{"formula": "tetragonal Be2PdNi", "sg": "P4/mmm, no. 123", "xc": "DFT-r2SCAN", "E_form [eV per atom]": -0.50}
{"formula": "SrCd2Sb2", "sg": "P-3m1", "xc": "DFT-r2SCAN", "electron effective mass for density of states calculations [m_0]": 0.35, "electron effective mass in the lightest direction [m_0]": 0.09, "m*_e along the heaviest axis [m_0]": 2.54, "splitting between the lowest and next conduction bands at the conduction band minimum [eV]": 1.14, "m*_DOS,h [m_0]": 0.58, "smallest principal effective mass of holes [m_0]": 0.25}
{"formula": "scheelite-type thallium pertechnetate", "xc": "r2SCAN+rVV10", "calculated derivative of the energy gap with respect to ln V [eV]": 6.96, "band gap pressure coefficient [meV per GPa]": -235.6, "calculated direct-gap volume deformation potential a_V [eV]": 6.61}
{"formula": "tetragonal W2Ti", "sg": "I4/mmm, no. 139", "xc": "DFT-r2SCAN", "E_form [eV per atom]": -0.03}
{"formula": "ferroelectric sodium nitrite", "xc": "DFT-r2SCAN", "E_form [eV per atom]": -0.94, "experiment": "formation enthalpy = -358.65 kJ/mol (298 K)"}
{"formula": "hexagonal TcLuB4", "sg": "P6/mmm, no. 191", "xc": "DFT-r2SCAN", "density [g/cm^3]": 9.05, "E_compound − E_competing phases [meV atom⁻¹]": 227, "cohesive energy per atom [eV per atom]": 6.34, "DOS at E_F [per eV per atom]": 0.37}
{"formula": "monoclinic ordered Ta0.5Nb0.5SeS2", "sg": "P21/m, no. 11", "xc": "r2SCAN+rVV10", "E_form [eV per atom]": -0.87}
{"formula": "monoclinic HgHCO3", "sg": "P21/c, no. 14", "xc": "HSE06+D3", "volume [Å^3/atom]": 13.1}